Calculated properties

Compound & System & Theory & Work function [eV] \\
\hline
niobium(IV) telluride & two-dimensional structure & PBE & 5.03 \\